First-principles data

r2SCAN+D3(BJ) gives Ca₂MnRe₃O₁₆ (#8) a mean interatomic distance between manganese and its 4 nearest neighbouring atoms of 1.594 Å and a mean interatomic distance between rhenium and its 4 nearest neighbouring atoms of 1.725 Å.